DFT results

PBE run on IrAg in Cmmm, orthorhombic, in the unit cell of CoAg finished: calculated band gap = 0.00 eV
LDA run on Sc3InN4 in Pm-3m finished: calculated band gap = 0.25 eV
PBE run on ordered W0.5Mo0.5S2, 2D sheet, in-plane uniaxial ε = +0.75%, ⊥ shortest lattice translation finished: calculated band gap = 1.78 eV
r2SCAN+rVV10 run on titanium orthosilicate (TiSiO4) in C2, monoclinic, uniaxially strained by +4.5% along [001], zero transverse strain finished: calculated band gap = 4.10 eV